DFT results

Compound; Space group; Functional; Result
Rb2ZnSnBr6; R-3; r2SCAN+rVV10; "average volume of rubidium atoms by Bader partitioning 30.2 Å3; average volume of zinc atoms by Bader partitioning 11.6 Å3; average volume of tin atoms by Bader partitioning 22.1 Å3; average volume of bromine atoms by Bader partitioning 38.2 Å3"
Rb6Si2O7; P2_1/c; r2SCAN; "average volume of rubidium atoms by Bader partitioning 25.4 Å3; average volume of silicon atoms by Bader partitioning 2.9 Å3; average volume of oxygen atoms by Bader partitioning 18.1 Å3"
Sc3AuGa3; Imm2; r2SCAN; "average volume of scandium atoms by Bader partitioning 12.4 Å3; average volume of gold atoms by Bader partitioning 26.0 Å3; average volume of gallium atoms by Bader partitioning 23.2 Å3"
DyCuS2; Pnma; r2SCAN; "average volume of dysprosium atoms by Bader partitioning 15.5 Å3; average volume of copper atoms by Bader partitioning 13.3 Å3; average volume of sulfur atoms by Bader partitioning 26.8 Å3"
Te2Se; P63/mmc; r2SCAN+rVV10; "average volume of tellurium atoms by Bader partitioning 28.5 Å3; average volume of selenium atoms by Bader partitioning 28.3 Å3"
Cs2KInAs2; Ibam; r2SCAN+rVV10; "average volume of cesium atoms by Bader partitioning 42.1 Å3; average volume of potassium atoms by Bader partitioning 21.4 Å3; average volume of indium atoms by Bader partitioning 22.4 Å3; average volume of arsenic atoms by Bader partitioning 43.2 Å3"
Gd3Mg3CuIn2; P-62m; r2SCAN; "average volume of gadolinium atoms by Bader partitioning 21.8 Å3; average volume of magnesium atoms by Bader partitioning 9.5 Å3; average volume of copper atoms by Bader partitioning 41.7 Å3; average volume of indium atoms by Bader partitioning 42.8 Å3"
TiTaSb; I4/mmm; r2SCAN; "average volume of titanium atoms by Bader partitioning 12.2 Å3; average volume of tantalum atoms by Bader partitioning 17.8 Å3; average volume of antimony atoms by Bader partitioning 28.6 Å3"